Calculated properties

| Crystal | Case | Method | Result |
|---|---|---|---|
| pristine TiN(100) after an uptake of 22.4 F atoms nm⁻² | recoil ejection of F from the surface, one trajectory with 5.929 eV imparted along the outward normal to the topmost atom, F, held to the surface by 1 F-Ti bond, 0.71 nm² surface cell at 0 K | r²SCAN molecular dynamics | upward displacement of the F atom at 7.34 fs 0.53 Å; upward displacement of the F atom at 16.66 fs 1.06 Å; upward displacement of the F atom at 29.38 fs 1.59 Å; upward displacement of the F atom at 42.86 fs 2.02 Å; upward displacement of the F atom at 59.7 fs 2.50 Å |
| Si(100)-(2×1), with one Cl on each dimer atom, then modified (Cl replaced by F: 6.8 per nm²) | recoil ejection of F from the surface, kick along the outward normal to the F atom, which has 1 F-Si bond to the surface and is outermost, 1.18 nm² cell at 0 K, one trajectory after a recoil of 6.915 eV | r²SCAN molecular dynamics | upward displacement of the F atom at 6.73 fs 0.53 Å; upward displacement of the F atom at 14.89 fs 1.06 Å; upward displacement of the F atom at 25.4 fs 1.58 Å; upward displacement of the F atom at 36.56 fs 2.01 Å; upward displacement of the F atom at 53.1 fs 2.52 Å; upward displacement of the F atom at 72.29 fs 3.03 Å |